Calculated properties

Within r²SCAN+rVV10, AgCdGaTe₃ [#9] is found to have an E_f of -0.36 eV atom⁻¹.

Within r2SCAN, Sm₃NbO₇(2 0 1) surface [#63] is found to have a surface energy per unit area of 1.23 J/m^2.

Within r²SCAN+rVV10, CuZnZrTe₃(2 0 -1) surface [#12] is found to have a surface energy per unit area of 0.31 J/m^2.

Ti₅Al₂C₃ [#166] was studied in r2SCAN, where its bulk elastic modulus equals 159 GPa.

SnGeO4 [P-421m] was studied in r2SCAN, where its self-trapping energy EST of a hole equals 0.341 eV and its hole polaron level depth (ε_pol − E_VBM) equals 1.37 eV.

α-sodium trioxovanadate(V) was studied in r2SCAN, where its ρ_calc equals 2.92 g/cm3, its decomposition energy ΔEd (compound minus competing phases) equals -45 meV/atom and its cohesive energy per atom equals 5.36 eV atom⁻¹. In experiments on NaVO3 (C2/c), the density is 2.91 g/cm³ (α, monoclinic, single crystal, calculated from measured cell, X-ray density).

W₂₃Rh₄₈Ir [#6] was studied in r2SCAN, where its ρ_calc equals 15.14 g/cm3, its decomposition energy ΔEd (compound minus competing phases) equals 12 meV/atom, its cohesive energy per atom equals 6.53 eV atom⁻¹ and its N(EF) equals 0.56 per eV per atom.

Within LDA against the same mixture relaxed again, Sr₄Pd₅Zn₃ [#187] (compare: mixture) is found to have a LDA decomposition energy (compound minus competing-phase mixture) of 92 meV/atom.

Hf4TaN4 [I4/m] was studied in LDA, where its total magnetic moment per atom equals 0.00 Bohr magnetons per atom.

A neutral O-site vacancy in RbScW₂O₈ (rubidium scandium double tungstate) [#164] was studied in r²SCAN with the RPA's correction, where its O vacancy formation energy with RPA correction equals 4.77 eV.

Er₅GeS₄ [#87] was studied in RPBE (remark: −1.21 eV on another face), where its RPBE-calculated adsorption energy E_ads for OH equals -1.44 eV.

Within RPBE, the (210) surface of Pd2AuBi [Fm-3m] is found to have a surface energy per unit area of 0.61 J/m^2.

CaAl₂Ge₂ [#139] was studied in r2SCAN, where its ρ_calc equals 3.81 g/cm3, its decomposition energy ΔEd (compound minus competing phases) equals 154 meV/atom, its cohesive energy per atom equals 3.74 eV atom⁻¹ and its N(EF) equals 0.18 per eV per atom.

CaRh2Ge2 [I4/mmm] was studied in r2SCAN, where its shear modulus of elasticity equals 63 GPa and its Young's modulus equals 160 GPa.

Within r2SCAN, the (100) surface of LaIrO4 [P21/c] (slab: large) is found to have a r²SCAN adsorption energy of H of -1.296 eV.

Within r²SCAN+rVV10, the (001) surface of Ag2HgSnTe3S [Cm] (remark: may be polar) is found to have a surface energy per unit area of 0.65 J/m^2.